Simulation summary

1. zinc-blende SiGe, Zn interstitial (Zn_{i}), an ordered alloy, charge +1, spin 1/2, about Td symmetry, nucleus: Si with 4 Ge at 2.40 Å, 7.22 Å from the atom with the most spin, mean of 4 alike: HSE06 (remark: the isotropic part lacks core polarization) A_iso(²⁹Si) -4.85 MHz, ²⁹Si dipolar hyperfine coupling T (A∥ = a_iso + 2T) 0.00 MHz
2. silicon carbide (F-43m, No. 216), substitutional Mg on the Si site at a perfect screw dislocation, Burgers vector 1/2⟨110⟩, line along ⟨110⟩, core structure: glide set, reconstructed with a double period, one defect per 12.3 Å of line: HSE06 on r2SCAN geometries (remark: not checked against measurements) charge transition level ε(-1/-2) in the bulk, relative to the VBM 1.29 eV
3. unmodified RuAl (110) surface, ordered monolayer of the carboxylic acid C13H23F3O2 (R-COOH → RCOO* + ½ H2, R = 12,12,12-trifluorododecyl), Γ = 3.99 molecules nm⁻², 1/cell: optB88-vdW on rev-vdW-DF2 geometries (remark: this kind of calculation missed its lab check; r2SCAN+rVV10's magnetism here may be an artefact; such changes were mostly too negative; noisy by about 0.05 eV) work function change upon coating 0.14 eV
4. bare hexagonal La2O3(0001), C atom (bonded to O and Mo, and to O of the surface) of intact adsorbed Mo(CO)6, coverage 0.83 per nm²: r2SCAN on r2SCAN+rVV10 geometries (remark: a bond of the surface opens; a little less sure, as it converged slowly) C Bader charge (core-hole state, incl. hole charge) 0.37 e, adsorbate Bader electron gain in the core-hole state (overstates charge transfer) 0.83
5. Ce(C8H4O4)(H2O)8⁺ (aq), tricapped trigonal prismatic, doublet, ligand bound by 1 carboxyl O; ligand, in any protonation state: phthalate: ωB97M-V/SMD//B3LYP-D4 with no outer waters intrinsic atomic orbital (IAO) charge of the Ce atom 1.45 e, intrinsic atomic orbital charge on the phthalate ligand -1.41 e, mean net charge per inner-sphere water molecule in the intrinsic atomic orbital basis 0.12 e, maximum hydrogen IAO charge 0.427 e, atomic spin population of cerium 1.01
6. WOCl4* → WCl4* + O* step on Si-terminated t-WSi2(112) at a CH3 precoverage of 4.8 nm⁻², 1.24 nm² surface supercell: harmonic transition-state theory on rev-vdW-DF2 (remark: this method missed its lab check on clean surfaces' barriers; includes a transfer of charge that depends on the cell, and is probably overstated; may be too fast, as any rise to the separated fragments isn't counted) log10 kf(200 °C) in s⁻¹ -3.4, log10 kf(300 °C) in s⁻¹ -0.8, log10 kf(400 °C) in s⁻¹ 1.0
7. the reaction Ni(tmeda)Cl* + Al(C2H5)3Cl* → Ni(tmeda)(C2H5)Cl* + Al(C2H5)2Cl* on Al-terminated NiAl(100), tmeda: tetramethylethylenediamine: harmonic transition-state theory on optB88-vdW//rev-vdW-DF2 (remark: the same calculation in rev-vdW-DF2 missed its lab check on barriers; close to its periodic image, so may depend on the cell's size; a much lower path may exist; only an estimate, as no saddle converged; further bonds break past the saddle) log10 of the forward rate constant in s⁻¹ at 200 °C, per site at unit coverages -17.9, log10 of the forward rate constant in s⁻¹ at 300 °C, per site at unit coverages -12.9, log10 of the forward rate constant in s⁻¹ at 400 °C, per site at unit coverages -9.3
8. loss of one O atom from adsorbed N2O to the Mo(110) surface, leaving N2* and O*, at a CH2CHCH2 precoverage of 2.7 per nm², 1.12 nm² surface supercell: harmonic transition-state theory on optB88-vdW//rev-vdW-DF2 (remark: the same calculation in rev-vdW-DF2 missed its lab check on clean surfaces' barriers) log10 of the backward rate constant in site⁻¹ s⁻¹ at 300 °C and unit coverages -14.1, log10 of the reactive sticking coefficient at 300 °C, neglecting site blocking by the layer 0.0
9. reaction Rh(Cp)* → Rh(cyclo[CCHCHCHCH])* + H* on Rh(100): harmonic transition-state theory on rev-vdW-DF2 (remark: this method missed its lab check on barriers; an adsorbate's ring lies on the surface, and has nearly left its metal) log10 of the backward rate constant in site⁻¹ s⁻¹ at 300 °C and unit coverages 4.6
10. a-In–Ga–Zn–O with cation ratio In:Ga:Zn = 1:3:6, 15 O atoms (those within 4 Å of the defect) at an O vacancy holding one H (charge +1; as H on metal; the missing O was bonded to 1 Ga and 3 Zn; nearest metals Zn at 1.6 Å, Ga at 2.3 Å, Zn at 2.5 Å, Ga at 3.0 Å and Zn at 3.2 Å): r2SCAN (remark: not checked against measurements; a learned potential made the glass; without the cell's charged background, about 0.2 eV higher per unit of positive charge) average O 1s XPS binding-energy shift (initial-state approximation, referenced to the same atoms without the defect) 0.03 eV
11. O vacancy near the interface of amorphous HfO2 on single-layer WS2, HfO2 (amorphous), 6.1 Å in from interface 2, site with hafnium coordination 3, μe at the valence band top of WS2 (monolayer), energy referred to O2 molecules: HSE06+D3(BJ) (remark: one site in one model; not checked against measurements) E_f (q = +1) 3.79 eV, E_f (q = 0) 6.42 eV
12. (110) face of bare tungsten, ordered monolayer of the carboxylic acid C7HF5O2 (R-COOH → RCOO* + ½ H2, R = pentafluorophenyl), Γ = 3.54 molecules nm⁻², 2/cell: r2SCAN+rVV10 on rev-vdW-DF2 geometries (remark: not checked against measurements; a carboxylate has bent over, and binds through its carbon too) monolayer formation energy per molecule from the uncoated substrate and the vapor (negative values favorable) -2.86 eV
13. carbon (Fd-3m, No. 227), Zn on a lattice site (ZnC), neutral charge state, spin magnetic moment 2 μB: r2SCAN + T-matrix (remark: not checked against measurements; leaves out scattering by the defect's spin or reorientation; rough, as its spin state depends on the k-points) lowest-lying phonon scattering resonance frequency, phase-shift derived, sharp or broad 4.5 THz
14. the gas-phase reaction CH2CCHNH2 → CHCCHNH + H2: RPBE//PBE0-D3(BJ) (remark: the same calculation in ωB97M-V missed its lab check on main-group barriers) enthalpy barrier at 298 K for one step 269.5 kJ mol⁻¹
15. Ta2C (P-3m1), Re migration by the interstitial mechanism: r2SCAN Bader charge of Re in the lowest-energy configuration -1.69 e, local magnetic moment on Re in the most stable configuration 0 μ_B, defect relaxation volume in the ground state 23.4 Å^3, shortest Re-Ta distance in the lowest-energy state 2.43 angstrom, shortest Re-C distance in the lowest-energy state 2.43 angstrom
16. reaction Ir(hfac)(CO)2* → Ir(CO)2* + hfac* on Ir(211) precovered with 5.5 H per nm², 1.82 nm² cell, hfac: hexafluoroacetylacetonate: rev-vdW-DF2 (remark: this method missed its lab check on clean surfaces' barriers) activation barrier relative to the adsorbed reactant 0.27 eV, saddle-point energy with respect to the gaseous reactant -2.62 eV, change in transition-state energy from the clean surface, with both energies relative to the gas 1.28 eV
17. ZrN (Fm-3m), interstitial S, S takes a site of N and pushes that atom out, under 1 bar of S2, if no compound forms: r2SCAN+rVV10 on rescaled r2SCAN geometries (remark: not checked against measurements; the lowest interstitial has a host atom off its site, which may take a high barrier to reach; in the undisturbed crystal it would dissolve less, bind to vacancies much more strongly and perhaps move faster; the small cell strains the interstitial, raising its energy) log10 of the sulfur solubility (atoms per host atom) at 100 °C -63.1, log10 of the sulfur solubility (atoms per host atom) at 400 °C -36.8, log10 of the sulfur solubility (atoms per host atom) at 800 °C -24.6
18. cubic boron nitride, Mg dopant on a B site complexed with a Mg dopant on a B site (MgB–MgB), charge 0, spin 1, about C2v symmetry, nucleus: N with 3 B at 1.51 to 1.53 Å and 1 Mg at 1.84 Å, 2.75 Å from the atom with the most spin, mean of 2 alike: DD-PBE0 on HSE06 geometries (remark: probably depends on the cell's size) ¹⁴N Fermi contact hyperfine constant 2.99 MHz, ¹⁴N anisotropic hyperfine constant b (A∥ = a + 2b) 3.68 MHz, ¹⁴N quadrupole coupling constant e²qQ/h -2.23 MHz, atomic spin population (Voronoi partitioning) 0.128 electrons
19. amorphous indium-gallium oxide (1:5 In:Ga), Ga atom (bonded to 5 O at 1.86 to 2.09 Å), defect-free quenched configuration #4: LAK on r2SCAN geometries (remark: such values missed their lab check; a learned potential made the glass) ⁷¹Ga quadrupolar coupling constant C_Q -13.7 MHz
20. amorphous InGaZnO4 slab bearing 6.9 OH per square nanometer of surface, band of the bend of OH bonded to Hf and In (the lower in wavenumber of 2 such; one mode per cell) at the reacting site after the step O-HfCl3* + H2O → O-HfCl2(OH)* + HCl (earlier: HfCl4 binds at O-H and loses Cl as HCl), 1.2 nm² supercell: PBEsol (remark: not checked against measurements; one small patch, and a learned potential made the glass; other bonds also changed, which the equation doesn't show; the product may have lower forms; less sure, as it couples to atoms that were held; rough, from few k-points) in-plane IR intensity per cell (x + y) 110 km/mol
21. reactant complex of the gas-phase ligand exchange Rh(EtCp)(cod) + Al(CH3)3 → Rh(CH3)(cod) + Al(EtCp)(CH3)2, singlet; cod: 1,5-cyclooctadiene: r2SCAN-D4//ωB97X-D3(BJ) (remark: not checked against measurements) H − H(separated reactants) at 298 K -43.6 kJ mol⁻¹
22. α-quartz SiO2(10-10) with 7.6 vicinal silanols per nm², after adsorbing 3.1 HF per nm², surface unit cell of 1.31 nm²: r2SCAN+rVV10 (remark: from a provisional projection) mean ICOHP of the intact Si–O back bonds before modification, for surface Si bonded to 1 F of the added atoms -9.04 eV, post-modification mean ICOHP of surviving back bonds to O at surface Si bonded to 1 added F -9.24 eV
23. TaC (Fm-3m), free-standing 0.79 nm diameter [110] nanowire, 14 atoms per repeat, as Ta7C7: r2SCAN (remark: magnetic here, unlike the bulk, perhaps spuriously) mean change in bond length after relaxation, relative to the as-cut structure -3.0 %, maximum internuclear distance across the wire 7.2 angstrom
24. monoclinic hafnium oxide, Zr dopant on a Hf site complexed with a N dopant on an O site (ZrHf–NO), charge -1, on the O site with 4 Hf at 2.14 to 2.25 Å, atom: Hf with 6 O at 2.06 to 2.26 Å and 1 N at 2.12 Å, 2.1 Å from the defect: r2SCAN Hf Bader charge q (ground state) 2.60 e, Δq_Bader(Hf) relative to the pristine bulk -0.05 e